{"compound": "InSbSe2", "space_group": "R-3m", "system": "As substituting for Se (As_Se), 1 in 14", "method": "mBEEF", "theoretical energy separation between the highest filled and lowest empty states [eV]": 0.000}
{"compound": "WMoS2Se2", "space_group": "P3m1", "system": "Sb substituting for Se (Sb_Se) (next to 3 W), 25% Sb", "method": "DFT-r2SCAN", "theoretical energy separation between the highest filled and lowest empty states [eV]": 0.000}
{"compound": "Ga2BiSbO8", "space_group": "Cmmm", "system": "neutral vacant Ga site (Va_Ga), 48-atom cell", "method": "HISS", "theoretical energy separation between the highest filled and lowest empty states [eV]": 1.224, "total magnetic moment per cell [Bohr magnetons]": 3, "maximum local spin moment [Bohr magnetons]": 0.851}
{"compound": "ordered Hg0.5Zn0.5S", "space_group": "Pna2_1", "system": "P substituting for S (P_S) (site 1 of 2), 1 in 16", "method": "DFT-HSE06", "theoretical energy separation between the highest filled and lowest empty states [eV]": 0.000}